compound; space group; case; functional; result
Zn₅S₂SeTe₂; Cm, #8; -; PET-OMAD-S (machine-learned potential); lowest optical phonon frequency at Γ (imaginary shown as negative) 47.43 cm⁻¹
CuMoO₄; Cmcm, #63; +0.8% uniaxial deformation along [100]; HLE16; largest on-site spin moment 0.495 μB